DFT results

compound & system & method & remark & result \\
\hline
amorphous Ga-Zn oxide (Ga:Zn = 5:1) & Ga atom (bonded to 5 O at 1.82 to 2.25 Å), defect-free, quenched sample 8 & LAK on r2SCAN geometries & such values missed their lab check; a learned potential made the glass & gallium-71 quadrupolar coupling C_Q -25.2 MHz \\
amorphous Ga-Zn oxide (Ga:Zn = 2:1) & Ga atom (bonded to 4 O; 3.94 Å from the defect) at interstitial H (charge -1; as a hydroxyl; nearest metals Ga at 2.5 Å, Zn at 2.5 Å, Zn at 2.5 Å, Zn at 2.6 Å and Ga at 2.7 Å) & LAK on r2SCAN geometries & such values missed their lab check; a learned potential made the glass; metals trap two of the electrons; includes a lasting rearrangement of the glass & gallium-71 quadrupolar coupling C_Q -22.4 MHz \\
amorphous indium-gallium oxide (1:5 In:Ga) & Ga atom (bonded to 5 O at 1.88 to 2.02 Å) (the higher in coupling of 2 such), defect-free, quenched sample 8 & LAK on r2SCAN geometries & such values missed their lab check; a learned potential made the glass & gallium-71 quadrupolar coupling C_Q 16.4 MHz \\
Ga$_2$O$_3$ with an amorphous structure & Ga atom (bonded to 5 O; 3.25 Å from the defect) at interstitial H (charge -1; as H on metal; nearest metals Ga at 1.6 Å, Ga at 2.5 Å, Ga at 3.0 Å, Ga at 3.2 Å and Ga at 3.3 Å) & DFT-r2SCAN & such values missed their lab check; a learned potential made the glass; usually not the lowest form at this charge; includes a lasting rearrangement of the glass & gallium-71 quadrupolar coupling C_Q 14.5 MHz; electric field gradient asymmetry parameter 0.67 \\